Calculations on AcAsO (Cmcm) with r²SCAN yield an imaginary dielectric function ε_2 (interband only) at 0.5 eV of 21, an imaginary dielectric function ε_2 (interband only) at 0.75 eV of 4.4, an imaginary dielectric function ε_2 (interband only) at 1 eV of 1.8, an imaginary dielectric function ε_2 (interband only) at 1.25 eV of 1.1, an imaginary dielectric function ε_2 (interband only) at 1.5 eV of 0.80 and an imaginary dielectric function ε_2 (interband only) at 2 eV of 0.51.

Calculations on NaTlN (C2/m) with r²SCAN yield an imaginary dielectric function ε_2 (interband only) at 0.5 eV of 57, an imaginary dielectric function ε_2 (interband only) at 0.75 eV of 29, an imaginary dielectric function ε_2 (interband only) at 1 eV of 26, an imaginary dielectric function ε_2 (interband only) at 1.25 eV of 25, an imaginary dielectric function ε_2 (interband only) at 1.5 eV of 20 and an imaginary dielectric function ε_2 (interband only) at 2 eV of 10.